DFT results

DFT (r2SCAN) predicts that a Ga atom (bonded to 4 O; 1.92 Å from the defect) at an O vacancy (charge +2; the missing O was bonded to 2 In and 1 Ga; nearest metals Ga at 1.9 Å, In at 2.2 Å, In at 2.2 Å, In at 3.4 Å and In at 3.8 Å) in amorphous phase of In-Ga-Zn-O with 3:1:1 cation stoichiometry (remark: such values missed their lab check; a learned potential made the glass; includes a lasting rearrangement of the glass; the sign means little, as η is near 1) has a ⁷¹Ga C_Q of 16.8 MHz and a quadrupolar asymmetry parameter ηQ of 0.93.
optB88-vdW//rev-vdW-DF2 gives the reaction Mo((CH3)3CN)2(N(CH3)2)2* → Mo((CH3)3CN)(N(CH3)2)2* + (CH3)3CN* on Mo(111) (remark: the same calculation in rev-vdW-DF2 missed its lab check) an intrinsic activation energy of the surface step, from the adsorbed reactant of 0.09 eV and a transition-state energy referenced to the vapour-phase reactant of -4.60 eV.
PBEsol + Boltzmann transport with a constant mean free path predicts that B2 RuZr [#221] (relaxed using the r2SCAN functional) (remark: the same calculation in r2SCAN missed its lab check) has an ordinary low-field Hall coefficient RH at 295 K (negative for electrons) of 1.85 ×10⁻¹⁰ m³/C.
DFT (r2SCAN) predicts that AlCu4 [#198] has a unit cell dimension a of 6.246 Å.
r2SCAN+rVV10 gives one Ne atom in hydrogenated amorphous silicon carbonitride (SiCN:H) with 21% H (modelled as Si46N32C26H28) (at one cell's bottleneck, in a ring of 6 Si, 3 C and 3 N atoms, centred 0.69 Å from the nearest atom of the undisturbed glass, closest contact Ne to H 2.15 Å, at the transition state) (remark: the glass is a bond-switching model; bonds of the glass change) a Bader atomic charge Q(Ne) of -0.07 e, a maximum atomic displacement of the glass of 1.70 Å, a strain energy stored in the glass of 0.83 eV and a strain energy remaining after removal of the gas of 0.35 eV.
ωB97M-V//ωB97X-D3(BJ) gives the gas-phase dissociation CoF(CO)3 → Co(CO)3 + F (remark: not checked against measurements; a ground state's spin is unsure) a bond dissociation energy D_0 of 4.34 eV.
ωB97M-V/SMD//B3LYP-D4 with 12 explicit outer waters predicts that the solution-phase reaction H4SiO4 + [SiO2(OH)2]²⁻ → H2O + [SiO(H2SiO4)(OH)2]²⁻ (solvent: water) (ligand, in any protonation state: silicate) (remark: not checked against measurements, and ωB97M-V/SMD's mean absolute error on binding constants is 1.8 log units) has a logarithm of the equilibrium constant (log_10 K) at 25 °C of 2.6 and a ΔrG⦵(25 °C) of -14.9 kJ/mol.
LAK ΔSCF on r2SCAN geometries gives an O atom (neighbours Zn at 1.90 Å (which has 5 O), Zn at 1.96 Å (4 O), In at 2.11 Å (6 O), In at 2.33 Å (5 O); 2.55 Å from the defect) at an O vacancy holding two H (charge 0; as two H on metals; the missing O was bonded to 1 In, 2 Ga and 1 Zn; nearest metals Zn at 1.9 Å, Ga at 2.0 Å, In at 2.2 Å, Ga at 3.0 Å and Ga at 3.2 Å) in amorphous phase of In-Ga-Zn-O with 1:2:1 cation stoichiometry (remark: not checked against measurements; a learned potential made the glass; includes a lasting rearrangement of the glass) an O 1s BE shift vs. mean O BE of the defect-free film of -0.83 eV.
DFT (r2SCAN) predicts that a Ga atom (bonded to 4 O; to 5 O without the defect; 3.68 Å from the defect) at interstitial H (charge -1; as a hydroxyl; nearest metals Ga at 2.0 Å, Ga at 2.5 Å, Ga at 2.5 Å, Ga at 3.1 Å and Ga at 3.7 Å) in amorphous Ga2O3 (remark: not checked against measurements; a learned potential made the glass; metals trap two of the electrons, and in HSE06 such forms are almost never as stable as charge +1; without the cell's charged background, about 0.2 eV higher per unit of positive charge; with the core hole its sign may differ) has a Ga 1s binding energy shift without final-state effects, relative to the Ga average in the defect-free film of -0.53 eV and a ΔEB(Ga 1s, initial state) with respect to the same site in the defect-free cell of -0.07 eV.
ωB97M-V/C-PCM//B3LYP-D4 gives neutral aqueous hydrolysis of Ga(OH)2(H2O)–AsH2 (a cluster mimicking GaAs) at the Ga–As bond (+2 explicit H2O, pure H2O, hydrolysis) (remark: this method missed its lab check; the metal has fewer neighbors than in many solids, so may react far more easily than its film; the metal may hold too few waters; ωB97M-V's barriers on metals are below measured ones) an activation free energy at 25 °C (largest rise from the reactants or any earlier minimum) of 91.6 kJ/mol and a log10 of the per-bond transition state theory rate in s⁻¹ at 25 °C in pure H2O of -3.3.
HSE06 on r2SCAN+rVV10 geometries gives B1 MgO with 3 substitutional Be on the Mg sublattice per 16-formula-unit supercell (one SQS supercell, lattice and ions fully relaxed) (remark: not checked against measurements) an energy with respect to 0.812 rock-salt MgO + 0.188 wurtzite BeO of 255.0 meV per formula unit.
harmonic transition-state theory on RPBE//rev-vdW-DF2 predicts that the reaction Rh(acac)3* + H* → Rh(acac)2* + Hacac* on Al/Rh-terminated RhAl(110) (Hacac: acetylacetone (enol), acac: acetylacetonate) (remark: a lower path, on which other bonds change too, may exist; only an estimate, as no saddle converged) has a common logarithm of the rate constant of the forward reaction in s⁻¹ per site, at 200 °C and unit coverages of 4.1, a common logarithm of the rate constant of the forward reaction in s⁻¹ per site, at 300 °C and unit coverages of 5.8, a common logarithm of the rate constant of the forward reaction in s⁻¹ per site, at 400 °C and unit coverages of 7.0 and a log10 kb (s⁻¹ per site, unit coverages) at 300 °C of 6.9.